Computed values

formula  space group  case  theory  result
Sn4SSe3  Pm  -  rev-vdW-DF2  mean bond length at the Sn site for 3-fold coordination 2.778 angstrom
SnPbS2  P21/m  4 + 4 superlattice  rev-vdW-DF2  mean bond length at the Sn site for 3-fold coordination 2.693 angstrom; mean bond length at the Pb site for 3-fold coordination 2.861 angstrom